Crystal	Symmetry	Case	Functional	Result
SnSiC2	P3m1	+1.5% uniaxial strain along [1-100]	PET-MAD-S 1.6 (machine-learned potential)	cell volume per atom 13.3 A^3/atom
Ba3HfTi2O9	P4mm	-	DFT (PBE)	effective mass of electrons 0.69 m_e